r2SCAN meta-GGA gives a Ga atom (bonded to 4 O; 3.23 Å from the defect) at an O vacancy holding one H (charge +1; as H on metal; the missing O was bonded to 3 Ga; nearest metals Ga at 1.6 Å, Ga at 2.7 Å, Ga at 3.2 Å, Ga at 3.4 Å and Zn at 3.4 Å) in amorphous Ga-Zn oxide (Ga:Zn = 2:1) (remark: not checked against measurements; a learned potential made the glass; without the cell's charged background, about 0.2 eV higher per unit of positive charge; with the core hole its sign may differ) an initial-state Ga 1s binding-energy shift (relative to its element's mean in the defect-free film) of 0.14 eV and an initial-state Ga 1s binding-energy shift (relative to the same atom without the defect) of 0.10 eV.
r2SCAN meta-GGA predicts that a Ga atom (bonded to 4 O; 3.70 Å from the defect) at interstitial H (charge -1; as a hydroxyl; nearest metals Ga at 2.5 Å, Zn at 2.6 Å, Ga at 2.7 Å, Zn at 2.8 Å and Ga at 3.0 Å) in amorphous Ga-Zn-O with Ga:Zn = 5:1 (remark: not checked against measurements; a learned potential made the glass; metals trap two of the electrons; without the cell's charged background, about 0.2 eV higher per unit of positive charge; with the core hole its sign may differ) has an initial-state Ga 1s binding-energy shift (relative to its element's mean in the defect-free film) of 0.10 eV and an initial-state Ga 1s binding-energy shift (relative to the same atom without the defect) of -0.05 eV.
r2SCAN meta-GGA gives a Ga atom (bonded to 4 O; 3.65 Å from the defect) at an O vacancy (charge 0; the missing O was bonded to 3 Ga; nearest metals Ga at 1.4 Å, Ga at 1.7 Å, Ga at 2.3 Å, Ga at 3.3 Å and Ga at 3.4 Å) in am-Ga2O3 (remark: not checked against measurements; a learned potential made the glass; includes a lasting rearrangement of the glass; with the core hole its sign may differ) an initial-state Ga 1s binding-energy shift (relative to its element's mean in the defect-free film) of -0.01 eV and an initial-state Ga 1s binding-energy shift (relative to the same atom without the defect) of -0.39 eV.
r2SCAN meta-GGA gives a Ga atom (with a share of the trapped electrons; neighbours O at 1.87, 1.91 and 1.94 Å; nearest metal Ga at 2.47 Å; 1.45 Å from the defect) at an O vacancy (charge 0; the missing O was bonded to 3 Ga; nearest metals Ga at 1.4 Å, Ga at 1.7 Å, Ga at 2.1 Å, Ga at 3.1 Å and Ga at 3.6 Å) in amorphous In-Ga-O with In:Ga = 1:5 (remark: not checked against measurements; a learned potential made the glass; with the core hole its sign may differ) an initial-state Ga 1s binding-energy shift (relative to its element's mean in the defect-free film) of 0.41 eV and an initial-state Ga 1s binding-energy shift (relative to the same atom without the defect) of 0.28 eV.
r2SCAN meta-GGA predicts that a Ga atom (bonded to 4 O; 3.61 Å from the defect) at an O vacancy holding one H (charge +1; as H on metal; the missing O was bonded to 2 Ga and 1 Zn; nearest metals Ga at 1.8 Å, Ga at 2.7 Å, Zn at 3.0 Å, Zn at 3.5 Å and Ga at 3.6 Å) in amorphous Ga-Zn-O with Ga:Zn = 1:1 (remark: not checked against measurements; a learned potential made the glass; without the cell's charged background, about 0.2 eV higher per unit of positive charge; with the core hole its sign may differ) has an initial-state Ga 1s binding-energy shift (relative to its element's mean in the defect-free film) of -0.13 eV and an initial-state Ga 1s binding-energy shift (relative to the same atom without the defect) of 0.13 eV.
r2SCAN meta-GGA gives a Ga atom (neighbours O at 1.91, 1.94, 1.95 and 2.01 Å; H at 1.65 Å; nearest metal In at 2.87 Å; 1.65 Å from the defect) at an O vacancy with one H 2.0 Å away (charge -1; as H on metal; the missing O was bonded to 1 In and 2 Ga; the metals nearest to the vacant site are In at 1.5 Å, Ga at 2.0 Å, Ga at 2.6 Å, Zn at 3.3 Å and Ga at 3.4 Å) in amorphous phase of In-Ga-Zn-O with 2:3:1 cation stoichiometry (remark: not checked against measurements; a learned potential made the glass; it may ionize in a larger cell; metals trap two of the electrons, and in HSE06 such forms are almost never as stable as charge +1; without the cell's charged background, about 0.2 eV higher per unit of positive charge; with the core hole its sign may differ) an initial-state Ga 1s binding-energy shift (relative to its element's mean in the defect-free film) of -0.21 eV and an initial-state Ga 1s binding-energy shift (relative to the same atom without the defect) of 0.26 eV.